Calculated properties

A nearest-neighbor Y_Al–Zr_Al pair in α-Al₂O₃ (R3̄c, No. 167) (charge 0, spin 1/2, about C3 symmetry, nucleus: Zr with 6 O at 2.05 to 2.16 Å, part of the defect and with the most spin) was studied in PBEsol on HSE06 geometries, where its net spin on the atom (in its Voronoi cell) equals 0.540 electrons. the (30-34) twin boundary in WC-type TaN was studied in LAK + Landauer transport (remark: the same calculation in r2SCAN missed its lab check on pure metals' clean boundaries; a lower structure may exist; sensitive to the cell, as the crystal has few channels), where its specific resistance equals 152 fΩ m², its mean electron reflection probability equals 78.0 % and its Landauer conductance per area equals 0.005144 ×10¹⁵ S/m². gaseous W(O)Me2 (name: dimethyloxotungsten) was studied in binary-encounter-Bethe (BEB) theory on G0W0 levels//ωB97X-D3(BJ) (remark: not checked against measurements; a ground state's spin is unsure), where its electron-impact ionization rate coefficient (Maxwellian electrons, kT = 2 eV) equals 4.8e-16 m³/s, its electron-impact ionization rate coefficient (Maxwellian electrons, kT = 3 eV) equals 3.5e-15 m³/s, its electron-impact ionization rate coefficient (Maxwellian electrons, kT = 5 eV) equals 2.1e-14 m³/s and its electron-impact ionization rate coefficient (Maxwellian electrons, kT = 10 eV) equals 1e-13 m³/s. Within LAK on r2SCAN geometries, an O atom (bonded to 1 Ga and 2 Zn; 2.93 Å from the defect) at an O vacancy (charge 0; the missing O was bonded to 1 Ga and 2 Zn; nearest metals Zn at 1.6 Å, Ga at 1.6 Å, Zn at 2.1 Å, Zn at 3.3 Å and Ga at 3.3 Å) in a-InGaZnO (In:Ga:Zn = 1:1:2) (remark: such values missed their lab check; a learned potential made the glass; includes a lasting rearrangement of the glass) is found to have a quadrupole coupling C_Q of ¹⁷O of 3.48 MHz. An In atom (bonded to 6 O; 3.50 Å from the defect) at an O vacancy (charge +2; the missing O was bonded to 2 In and 2 Ga; nearest metals In at 2.2 Å, Ga at 2.3 Å, Ga at 2.4 Å, In at 2.7 Å and Ga at 3.3 Å) in non-crystalline InGaZnO₄ was studied in LAK on r2SCAN geometries (remark: such values missed their lab check, which had only other elements; a learned potential made the glass), where its quadrupole coupling C_Q of ¹¹⁵In equals 178 MHz. Within rev-vdW-DF2//r2SCAN+rVV10, the reaction Zn(C2H5)2(g) → ZnC2H5* + C2H5* (dissociative adsorption; ZnC2H5 goes to the Sb atom and C2H5 to the Al atom) at two bonded surface atoms (bare Al and bare Sb) on clean AlSb(110) surface (1.61 nm² cell) (remark: not checked against measurements) is found to have an adsorption energy before reaction (negative if bound) of -0.98 eV and a reaction energy (from the separated reactants to the product) of -1.45 eV. Within HSE06 on r2SCAN geometries, B-site Fe at the 90° As-core Shockley partial in BAs (F4̄3m, No. 216) (Burgers vector 1/6⟨112⟩, line along ⟨110⟩, glide plane (111), core structure: glide set, with the double-period reconstruction, one defect per 13.5 Å of line) (remark: the same calculation in r2SCAN missed its lab check in Si; the core shifts or is rebuilt, so it depends on the defects' spacing; includes the potential of a charged line, which depends on the cell) is found to have a binding energy to the dislocation (positive if they attract, Fermi level 46% of the way up the gap, charge -2 at the core and -1 in the bulk) of 2.79 eV and a binding energy to the dislocation (positive if they attract, charge -2) of 3.91 eV. Within r2SCAN+rVV10 on rescaled r2SCAN geometries, C bound to the N vacancy in HfN (Fm3̄m, No. 225) (remark: not checked against measurements) is found to have a log10 of the vacancies per host atom needed to trap half of the C (100 °C) of -86.0, a log10 of the vacancies per host atom needed to trap half of the C (400 °C) of -47.3 and a log10 of the vacancies per host atom needed to trap half of the C (800 °C) of -29.3.